SrCa<sub>2</sub>Te<sub>3</sub> in Immm, no. 71, (010) surface plane, 9.6 Å slab
functional: r2SCAN+D3(BJ)-ATM
γ<sub>surf</sub>: 0.43 J m⁻²

Ca2AuGe2 in C2/m, (010) surface, 4.4 Å film
functional: GGA-PBEsol
γ<sub>surf</sub>: 1.03 J m⁻²

rubidium copper trichloride (RbCuCl<sub>3</sub>) in I4/mmm, no. 139, (100) surface plane, 6.8 Å slab
functional: LDA
remark: doubtful: it includes the strain energy of another functional's geometry
γ<sub>surf</sub>: 0.31 J m⁻²

WRu<sub>2</sub>Si in P4/mmm, no. 123, (110) surface plane, 8.1 Å slab
functional: r²SCAN
γ<sub>surf</sub>: 2.68 J m⁻²

ZrTiMoPd in F-43m, no. 216, (110) surface plane, 4.5 Å slab
functional: mBEEF
remark: doubtful: it includes the strain energy of another functional's geometry
γ<sub>surf</sub>: 1.83 J m⁻²

TiMnO<sub>4</sub> in I-4m2, no. 119, (100) surface plane, 3.7 Å slab
functional: r²SCAN
γ<sub>surf</sub>: 0.72 J m⁻²

LaScGa2 in Fm-3m, (110) surface, 5.0 Å film
functional: GGA-PBEsol
γ<sub>surf</sub>: 1.00 J m⁻²

SrNi<sub>2</sub>P<sub>2</sub> in I4/mmm, no. 139, (100) surface plane, 15.6 Å slab
functional: LDA
remark: doubtful: it includes the strain energy of another functional's geometry
γ<sub>surf</sub>: 1.25 J m⁻²

Sc<sub>2</sub>Fe<sub>3</sub>Si in P6<sub>3</sub>/mmc, no. 194, (10-10) surface plane, 8.5 Å slab
functional: r²SCAN
remark: doubtful
γ<sub>surf</sub>: 1.93 J m⁻²

Ru2Co3Ni in P3m1, (11-20) surface, 6.5 Å film
functional: GGA-PBEsol
γ<sub>surf</sub>: 3.00 J m⁻²

VCr2 in I4/mmm, (001) surface, 4.3 Å film
functional: GGA-PBEsol
remark: doubtful
γ<sub>surf</sub>: 3.92 J m⁻²

TaWMo<sub>2</sub>P<sub>4</sub> in P3m1, no. 156, (11-20) surface plane, 8.1 Å slab
functional: r2SCAN+SOC
remark: doubtful: it includes the strain energy of another functional's geometry
γ<sub>surf</sub>: 2.56 J m⁻²

WCo<sub>2</sub>Al in P4/mmm, no. 123, (110) surface plane, 9.6 Å slab
functional: r²SCAN
γ<sub>surf</sub>: 3.04 J m⁻²

HfPd<sub>2</sub>P<sub>2</sub> in P-3m1, no. 164, (11-20) surface plane, 5.8 Å slab
functional: r²SCAN
γ<sub>surf</sub>: 1.25 J m⁻²

NiCo<sub>2</sub>Se<sub>4</sub> in C2/m, no. 12, (010) surface plane, 8.9 Å slab
functional: LDA
remark: doubtful: it includes the strain energy of another functional's geometry
γ<sub>surf</sub>: 0.92 J m⁻²

Ba<sub>4</sub>As<sub>2</sub>O in I4mm, no. 107, (100) surface plane, 5.1 Å slab
functional: MACE-MPA-0 (machine-learned potential)
γ<sub>surf</sub>: 0.27 J m⁻²

B2 TiRu in Pm-3m, (110) surface, 10.8 Å film
functional: BLYP
remark: doubtful: it includes the strain energy of another functional's geometry
γ<sub>surf</sub>: 1.92 J m⁻²

BaSnO3 in C2/c, (010) surface, 10.4 Å film
functional: MACE-MPA-0+D3(BJ) (machine-learned potential)
γ<sub>surf</sub>: 1.04 J m⁻²

Ta<sub>10</sub>W in C2/m, no. 12, (001) surface plane, 12.3 Å slab
functional: r2SCAN+D3(BJ)-ATM
remark: doubtful: it includes the strain energy of another functional's geometry
γ<sub>surf</sub>: 3.23 J m⁻²

IrAsTe in P2<sub>1</sub>3, no. 198, (001) surface plane, 15.4 Å slab
functional: PET-OMAD-S (machine-learned potential)
γ<sub>surf</sub>: 1.15 J m⁻²

Ti<sub>2</sub>CO in I4<sub>1</sub>/amd, no. 141, (110) surface plane, 4.5 Å slab
functional: HSE
remark: doubtful: it includes the strain energy of another functional's geometry
γ<sub>surf</sub>: 2.96 J m⁻²

CaLaSe<sub>2</sub> in I4<sub>1</sub>/amd, no. 141, (001) surface plane, 17.8 Å slab
functional: r²SCAN
γ<sub>surf</sub>: 0.50 J m⁻²

Hf<sub>2</sub>Zn in I4/mmm, no. 139, (100) surface plane, 9.6 Å slab
functional: r2SCAN+SOC
remark: doubtful: it includes the strain energy of another functional's geometry
γ<sub>surf</sub>: 2.10 J m⁻²

Ca<sub>2</sub>CrN<sub>3</sub> in P-1, no. 2, (100) surface plane, 14.1 Å slab
functional: optB86b-vdW
remark: doubtful: it includes the strain energy of another functional's geometry
γ<sub>surf</sub>: 1.29 J m⁻²